Simulation summary

| Formula | Symmetry | Case | Theory | Result |
|---|---|---|---|---|
| NiAs-type BeTe | - | 10 GPa | HSE03 | density of states within about 0.2 eV of the Fermi level 0.115 states/eV per atom |
| Nb2SiSTe | P3m1 | - | r2SCAN+D3(BJ) | volume 20.7 Å³ per atom |
| S1 Se2 Sn6 Te3 | C2/m, #12 | - | PET-MAD-S 1.6 (machine-learned potential) | bulk modulus 43 GPa |
| S7 Te1 V1 W3 | P3m1, #156 | - | optB86b-vdW | formation energy -0.85 eV per atom |